DFT results

Li<sub>4</sub>BaCa<sub>2</sub>Si<sub>2</sub>N<sub>6</sub> (111) surface (space group C2/m, monoclinic) / DFT (r2SCAN) (remark: perhaps lowered by a distortion) / surface energy per unit area: 0.66 J/m2
SrPd<sub>4</sub>B (10-11) surface (space group P6/mmm, hexagonal) / DFT (r2SCAN) / surface energy per unit area: 1.34 J/m2
Cd30SnSe21S11 (space group Cm), (100) surface / r2SCAN+rVV10 (remark: may be polar) / surface energy per unit area: 0.54 J/m2
Na<sub>2</sub>Ba<sub>3</sub>Ca<sub>5</sub>B<sub>6</sub>N<sub>12</sub> (10-1) surface (space group P-1, triclinic) / DFT (r2SCAN) / surface energy per unit area: 0.96 J/m2